Cu2SrSnSe4 (copper strontium tin selenide) (I-42m) by HSE => calculated Eg (direct) 1.462 eV